At the r²SCAN+U level, VZnO3 (#62) shows a bulk over shear modulus of 2.00, a longitudinal sound speed of 7.89 km/s, a transverse sound speed of 4.32 km/s, a mean sound speed of 4.82 km/s, a Debye temperature of 674 K and a minimum lattice thermal conductivity of 2.0 W/(m K).